Simulation summary

zinc interstitial in amorphous SiBCN with 8% hydrogen, charge state +2, ground-state site in each structural model, averaged over models
functional: r2SCAN
remark: this method missed its lab check; the glass is a bond-switching model; charge or spin leaves the guest in some cells; the guest binds to a flaw of the glass in some cells
minimum interatomic distance to Zn: 2.01 Å

AlAs [F-43m, No. 216], Zn substituting for Al at the Al core of a 90° Shockley partial, Burgers vector 1/6⟨112⟩, line along ⟨110⟩, glide plane (111), core structure: glide set, with the double-period reconstruction, one defect per 16.1 Å of line
functional: r2SCAN
distance between zinc and its closest atom in the bulk, charge -1: 2.45 Å
Löwdin atomic charge on Zn in the bulk (q = -1): 1.26 e

GaAs [F-43m], interstitial Zn at the Ga core of the perfect 60° dislocation, Burgers vector 1/2⟨110⟩, line along ⟨110⟩, glide plane (111), core structure: glide set, with a 5/7 ring and a single period, one defect per 16.0 Å of line
functional: r2SCAN
distance between zinc and its closest atom in the bulk, charge +2: 2.51 Å
Löwdin atomic charge on Zn in the bulk (q = +2): 1.40 e